Simulation summary

DyGaO3 [Pnma] by a fit to the RPA's screening (on r2SCAN's bands) => screening wave vector 1.47 Å⁻¹
Mg2InPN4 [Pmn21] by DFT-r2SCAN => density ρ 4.37 g cm⁻³, E_hull (compound itself excluded from the hull) 8 meV/atom, cohesive energy 4.41 eV per atom
Ag2CdSiSe2S2 [C2] by DFT-r2SCAN => density ρ 5.03 g cm⁻³, E_hull (compound itself excluded from the hull) 33 meV/atom, cohesive energy 3.30 eV per atom
AgZn3InS5 [P1] by DFT-r2SCAN => lattice thermal conductivity along the most conductive direction at 300 K (BTE, r2SCAN) 4.31 W/m-K
Dy4Ni3Ir [Pmm2] by phonons alone in r2SCAN, at 300 K => electron MFP at 300 K from r²SCAN 4.6 nm
Rb2Pb2Pt2O7 [P-1] by DFT-r2SCAN => κL along a at 300 K (BTE, r2SCAN) 4.20 W/m-K, BTE-calculated b-direction phonon thermal conductivity κph at 300 K in r2SCAN 0.94 W/m-K, r2SCAN BTE lattice thermal conductivity along c at 300 K 1.25 W/m-K, phonon mean free path at which the normalized cumulative κL reaches 0.5 (BTE with r2SCAN, T = 300 K) 12.0 nm, average lattice thermal conductivity κL at 300 K without isotope scattering (Boltzmann transport equation, r2SCAN) 2.11 W/m-K, four-phonon scattering rate of heat-carrying phonons normalized to their total rate at 300 K (Boltzmann equation, r2SCAN functional) 10.3 %
Cu2ScSe3 (100) surface [C2/m] by DFT-r2SCAN => work function 5.61 eV
Tl2Ti4O9 [C2/m] by r2SCAN, harmonic => lowest Γ-point optical phonon frequency (r2SCAN, negative if imaginary) -10 cm⁻¹, r2SCAN maximum zone-center phonon frequency without the nonanalytic correction 904 cm⁻¹, lowest r2SCAN phonon frequency at zone-boundary points q = G/2 (negative if imaginary) -16 cm⁻¹, r²SCAN minimum phonon frequency (negative if imaginary, otherwise set to 0) -16 cm⁻¹, max. phonon freq. (r2SCAN) 921 cm⁻¹
Pm6CdIn5 [Immm] by DFT-r2SCAN => density ρ 7.63 g cm⁻³, E_hull (compound itself excluded from the hull) -2 meV/atom, Fermi-level density of states 0.56 per eV per atom
Cs2SnSe3 [C2/m] by r2SCAN+rVV10 => lattice thermal conductivity along the most conductive direction at 300 K (BTE, r2SCAN) 0.47 W/m-K
AgHg2InTe4 [I-42m] by HSE06+D3 => calculated direct band gap 0.58 eV, calculated electronic band gap Eg with SOC included 0.31 eV, density ρ 7.16 g cm⁻³, E_hull (compound itself excluded from the hull) 5 meV/atom
SbS2 (31-2) surface [C2/m] by r2SCAN+rVV10 => E_surf 0.39 J m⁻²
Ce3Th4O14 [C2/m] by r2SCAN+rVV10 => bulk modulus B0 199 GPa
LiY4Al3 [I4/mmm] by DFT-r2SCAN => width of the spectral range with hyperbolic behavior 0.00 eV, chroma 4, perceptual lightness L* 80, a* (redness/greenness) 0.00, b* 4, smallest eigenvalue of the plasma frequency tensor 1.82 eV
Y5AsS4 [I4/m] by DFT-PBEsol => electron-phonon-coupling-weighted log-average phonon energy 16.9 meV, London magnetic penetration depth of the defect-free crystal 41 nm, ξ0 (clean limit) 845 nm, Fermi-surface variation of the superconducting energy gap Δ 56 %, product λ⟨ω²⟩ of EPC constant and mean square phonon frequency 193 meV²
NaAlSe2 [I4/mcm] by AMSET without the carriers' screening of phonons (r2SCAN's bands fitted to HSE06's, with spin-orbit coupling) => Fröhlich scattering fraction for electrons in the impurity-free crystal at 600 K 98 %, n-type power factor anisotropy at 600 K (AMSET, best-axis peak over worst-axis value at the same doping) 1.1, peak n-type thermoelectric power factor S²σ at 600 K along the most favorable axis, from AMSET 1.9 μW/(cm K²), electrical conductivity at an electron concentration of 10¹⁹ cm⁻³ and 600 K (AMSET) 44 S/cm, electron mobility at n = 10¹⁹ cm⁻³ and 600 K (AMSET) 28 cm2/V·s
SrVS3 [Cmc21] by time-dependent r2SCAN => main EELS peak energy (TDDFT) 19.1 eV
Ba2P6O17 [P21] by at 0 K, r2SCAN+rVV10 => largest clamped electro-optic coefficient 1.08 pm/V, maximum clamped electro-optic figure of merit n³r 4.5 pm/V, clamped n³r/ε in the optimal direction (ε parallel to the applied field) 0.65 pm/V
Sr5Ta2O10 (110) surface [Cmc21] by DFT-r2SCAN => E_surf 0.87 J m⁻²
LuZnGaO4 [R3m] by G0W0 with spin-orbit coupling => calculated VBM–CBM gap 4.47 eV
Ba2Zn6Ge3 [P-62m] by anisotropic Eliashberg theory in PBEsol => anisotropic Eliashberg Tc 0.9 K
TaNbN [P4/nmm] by DFT-r2SCAN => atomic volume 13.1 Å^3/atom
LiSi2N3 [Cmc21] by DFT-HSE06 => magnetic moment 0.00 μB/atom
Lu2MoO6 [C2/c] by derived from AMSET without the carriers' screening of phonons (r2SCAN's bands fitted to HSE06's, with spin-orbit coupling), and from the phonons' Boltzmann equation (r2SCAN) => n-type zT_max at 900 K with κ_lat extrapolated from 300 K 0.0207
ThMn4Al8 [I4/mmm] by DFT-r2SCAN => atomic volume 16.0 Å^3/atom
MgHf3N4 [I4/mmm] by DFT-r2SCAN => atomic volume 11.3 Å^3/atom
Cu2ZnIn2S5 [C2221] by DFT-r2SCAN => magnetic moment 0.00 μB/atom
Sr2Al2O5 [Pbca] by DFT-HSE06 => calculated direct band gap 5.91 eV
NbSe2I2 [C2/m] by r2SCAN+rVV10 => density ρ 5.54 g cm⁻³, E_hull (compound itself excluded from the hull) -27 meV/atom, cohesive energy 3.69 eV per atom
M'-YTaO4 by DFT-HSE06 => a-axis lattice thermal conductivity at 300 K (BTE, HSE06) 6.33 W/m-K, HSE06-BTE κl ∥ b at 300 K 3.88 W/m-K, κL,c (300 K, BTE, HSE06) 6.93 W/m-K, HSE06 BTE mean free path Λ50 at 50% thermal conductivity accumulation at 300 K 16.8 nm, orientation-averaged phonon thermal conductivity at 300 K excluding phonon-isotope scattering (BTE with the HSE06 hybrid functional) 5.73 W/m-K, relative weight of the four-phonon channel in the scattering of phonons that carry heat, from HSE06-based Boltzmann transport at 300 K 5.0 %
SrGe4O9 [P321] by a photodiode's simulation (drift-diffusion, with HSE06's gap and AMSET on r2SCAN's bands) => photodiode 3 dB bandwidth 2.24 GHz, product of 3 dB bandwidth and QE 2.24 GHz, saturation current density J_sat 221.4 A/cm², quantum efficiency η at λ = 193 nm 100 %
zircon-type ErCrO4 by DFT-r2SCAN => density ρ 6.12 g cm⁻³, E_hull (compound itself excluded from the hull) -18 meV/atom